Simulation summary

HfZrO4 [Pc], Al on Zr's site next to Ta on Hf's site, polar orthorhombic phase, Hf and Zr in alternate (001) planes, charge -1, spin 1/2, about C1 symmetry, nucleus: Ta with 7 O at 2.01 to 2.29 Å, part of the defect and with the most spin / HSE06 (remark: transition-metal guests' couplings missed their lab check; much of the isotropic part may be the PAW potential's error; the PAW potential made test molecules' isotropic parts too large; the orbital term is left out, and may be large; the isotropic part lacks core polarization; in a test radical the isotropic part was over 25% off the all-electron value) / ¹⁸¹Ta principal hyperfine constant of smallest magnitude: -355 MHz / ¹⁸¹Ta principal hyperfine constant of second-largest magnitude: -436 MHz / largest-magnitude principal value of A(¹⁸¹Ta): -621 MHz
monoclinic ZrO2 [P21/c], Ca on Zr's site next to Ta on Zr's site, charge -2, spin 1/2, about C1 symmetry, nucleus: Ta with 7 O at 1.97 to 2.25 Å, part of the defect and with the most spin / HSE06 (remark: transition-metal guests' couplings missed their lab check; much of the isotropic part may be the PAW potential's error; the PAW potential made test molecules' isotropic parts too large; the orbital term is left out, and may be large; the isotropic part lacks core polarization; in a test radical the isotropic part was over 25% off the all-electron value) / ¹⁸¹Ta principal hyperfine constant of smallest magnitude: -330 MHz / ¹⁸¹Ta principal hyperfine constant of second-largest magnitude: -399 MHz / largest-magnitude principal value of A(¹⁸¹Ta): -566 MHz